{"compound": "InO2Se2V", "space_group": "P-6m2", "method": "PBE+D3(BJ)", "total magnetic moment per atom [μB/atom]": 0.1}
{"compound": "Cr2NiZn", "space_group": "P4/mmm", "method": "GGA-PBEsol", "remark": "not the ground state", "total magnetic moment per atom [μB/atom]": 1.1}
{"compound": "FeLaO3", "space_group": "Imma", "method": "GGA-PBE", "total magnetic moment per atom [μB/atom]": 0.6, "experimental value": "FeLaO3 (orthorhombic perovskite, Pnma): saturation moment per atom = 0.0088 μB (single crystal, in a saturating field, weak ferromagnetic moment of canted antiferromagnet)"}
{"compound": "Br5Cd2ClFe", "space_group": "P3m1", "method": "HSE", "total magnetic moment per atom [μB/atom]": 0.4}
{"compound": "Al2BiO6Ru", "space_group": "R3", "method": "SCAN", "total magnetic moment per atom [μB/atom]": 0.0}
{"compound": "MnO2S2V", "space_group": "Pm", "method": "GGA-PBEsol", "total magnetic moment per atom [μB/atom]": 0.6}
{"compound": "alpha-Mn3O4", "system": "under uniaxial strain of -2.25% in the [001] direction", "method": "GGA-PBE", "remark": "not the ground state", "total magnetic moment per atom [μB/atom]": 1.9, "experimental value": "unstrained Mn3O4 (body-centred tetragonal, I41/amd): saturation moment per atom = 0.264 μB (0 K)"}
{"compound": "CuMn2S4Sc", "space_group": "P4/mmm", "method": "GGA-PBE", "total magnetic moment per atom [μB/atom]": 0.3}
{"compound": "CrMnB8", "space_group": "C2/m", "method": "GGA-PBE", "total magnetic moment per atom [μB/atom]": 0.1}
{"compound": "Ru2Co", "space_group": "P-3m1", "method": "GGA-PBEsol", "total magnetic moment per atom [μB/atom]": 0.4}
{"compound": "LaPb2Ru3", "space_group": "P6/mmm", "method": "GGA-PBE", "total magnetic moment per atom [μB/atom]": 0.1}
{"compound": "CrTiCN", "space_group": "P4/mmm", "system": "-3% uniaxial strain along [100]", "method": "GGA-PBE", "remark": "not the ground state", "total magnetic moment per atom [μB/atom]": 0.6}
{"compound": "MnSe", "space_group": "I-4m2", "system": "biaxially strained by +2% in the (110) plane", "method": "GGA-PBEsol", "total magnetic moment per atom [μB/atom]": 0.0}
{"compound": "MnO6Sr2Te", "space_group": "I4/m", "method": "HSE", "remark": "not the ground state", "total magnetic moment per atom [μB/atom]": 0.5}
{"compound": "Co2O7SnW", "space_group": "Cm", "method": "GGA-PBEsol", "total magnetic moment per atom [μB/atom]": 0.5}
{"compound": "MnO", "space_group": "I-4m2", "method": "GGA-PBEsol", "total magnetic moment per atom [μB/atom]": 0.0}
{"compound": "CaLaNi2O6", "space_group": "Fm-3m", "method": "PBE+U", "total magnetic moment per atom [μB/atom]": 0.1}
{"compound": "Ca5Cr2Hg", "space_group": "Ibam", "method": "GGA-PBE", "total magnetic moment per atom [μB/atom]": 0.0}
{"compound": "CoO4SiTl2", "space_group": "Pc", "method": "PBE+U", "total magnetic moment per atom [μB/atom]": 0.4}
{"compound": "F6LiMnV", "space_group": "P42nm", "system": "(110)-plane biaxial strain: -2.25%, cell clamped out of plane", "method": "GGA-PBEsol", "total magnetic moment per atom [μB/atom]": 0.8}
{"compound": "CaV2F8", "space_group": "I4/mmm", "method": "PBE+U", "total magnetic moment per atom [μB/atom]": 0.4}
{"compound": "Mn2ZnS3", "space_group": "C2/m", "system": "C2/m order", "method": "HSE03", "remark": "not the ground state", "total magnetic moment per atom [μB/atom]": 1.7}
{"compound": "Co3FePd2", "space_group": "P3m1", "method": "GGA-PBEsol", "remark": "doubtful", "total magnetic moment per atom [μB/atom]": 1.4}
{"compound": "As2MnNi", "space_group": "P-3m1", "method": "GGA-PBE", "remark": "not the ground state", "total magnetic moment per atom [μB/atom]": 0.6}
{"compound": "Al2CoO4 spinel", "system": "biaxially strained by +2.4% in the (001) plane", "method": "GGA-PBE", "total magnetic moment per atom [μB/atom]": 0.0}
{"compound": "VNbSe4", "space_group": "P-6m2", "system": "-0.8% biaxial strain in the (0001) plane", "method": "PBE+D3(BJ)", "total magnetic moment per atom [μB/atom]": 0.2}
{"compound": "PdReS2Se2", "space_group": "P3m1", "method": "r²SCAN", "total magnetic moment per atom [μB/atom]": 0.2}
{"compound": "MnSe2Zn", "space_group": "C2/m", "method": "LDA", "total magnetic moment per atom [μB/atom]": 0.0}
{"compound": "CdI2-type I2Mn", "system": "under 6 GPa", "method": "HSE", "remark": "not the ground state", "total magnetic moment per atom [μB/atom]": 1.7}
{"compound": "MgNi2O3", "space_group": "P-3m1", "system": "-2% biaxial strain in the (0001) plane", "method": "GGA-PBEsol", "total magnetic moment per atom [μB/atom]": 0.7}
{"compound": "Bi2MnTe4", "system": "ultrathin sheet", "method": "r²SCAN", "total magnetic moment per atom [μB/atom]": 0.7}
{"compound": "L12 MnPd3", "method": "GGA-PBEsol", "total magnetic moment per atom [μB/atom]": 1.1}